SnGeP2 (Ima2); DFT (r2SCAN); reflectance dip wavelength: 720 nm; reflectance at the dip: 49 %
hexagonal YRh4Ga6 (P-6m2); DFT (r2SCAN); shortest Rh–Ga bond length: 2.51 angstrom; shortest Y–Ga bond length: 3.12 angstrom